Computed values

Crystal  Space group  Functional  Result
BiCdBaK2Sb  Pmc21  HSE06  calculated smallest valence-to-conduction band separation at the same k-point 0.43 eV; calculated band gap including spin-orbit coupling 0.05 eV; calculated lowest direct energy gap with spin–orbit effects 0.05 eV
half-Heusler SnPdTi  -  HSE06  calculated smallest valence-to-conduction band separation at the same k-point 1.65 eV; calculated band gap including spin-orbit coupling 0.71 eV; calculated lowest direct energy gap with spin–orbit effects 1.63 eV
LiVOsGe  F-43m  HSE06  calculated smallest valence-to-conduction band separation at the same k-point 1.51 eV; calculated band gap including spin-orbit coupling 0.64 eV; calculated lowest direct energy gap with spin–orbit effects 1.24 eV
Co6SrS8  R-3  HSE06  calculated smallest valence-to-conduction band separation at the same k-point 0.82 eV
AuHgNa2Br6  P1  r2SCAN+rVV10  calculated smallest valence-to-conduction band separation at the same k-point 0.61 eV; calculated band gap including spin-orbit coupling 0.53 eV
AgYF4  P4/mmm  HSE06  calculated smallest valence-to-conduction band separation at the same k-point 4.80 eV; calculated band gap including spin-orbit coupling 4.64 eV; calculated lowest direct energy gap with spin–orbit effects 4.64 eV
Bi2O2S  P-3m1  GW (G0W0 from r2SCAN)  calculated smallest valence-to-conduction band separation at the same k-point 2.79 eV; QP weight at the VBM 0.76; Z_CBM 0.81; calculated band gap including spin-orbit coupling 1.86 eV; calculated lowest direct energy gap with spin–orbit effects 1.99 eV
C12H13FO4  P21  HSE06  calculated smallest valence-to-conduction band separation at the same k-point 4.54 eV; calculated band gap including spin-orbit coupling 4.50 eV
BaTlPS4  P21/m  HSE06  calculated smallest valence-to-conduction band separation at the same k-point 3.03 eV; calculated band gap including spin-orbit coupling 2.92 eV; calculated lowest direct energy gap with spin–orbit effects 2.95 eV
C24H32CoN10O10  P-1  HSE06  calculated smallest valence-to-conduction band separation at the same k-point 3.50 eV
C6H12N2NiO6  P21  HSE06  calculated smallest valence-to-conduction band separation at the same k-point 4.90 eV
GaFeF5  Immm  HSE06  calculated smallest valence-to-conduction band separation at the same k-point 3.78 eV
CdSr3O4  Cmmm  HSE06  calculated smallest valence-to-conduction band separation at the same k-point 3.72 eV; calculated band gap including spin-orbit coupling 3.55 eV
C14H10O4S2  C2/c  HSE06  calculated smallest valence-to-conduction band separation at the same k-point 3.25 eV; calculated band gap including spin-orbit coupling 3.25 eV
SnPdS4  P2/m  r2SCAN+rVV10  calculated smallest valence-to-conduction band separation at the same k-point 0.87 eV; calculated band gap including spin-orbit coupling 0.50 eV
PuSrNa2F8  I-4m2  HSE06  calculated smallest valence-to-conduction band separation at the same k-point 3.95 eV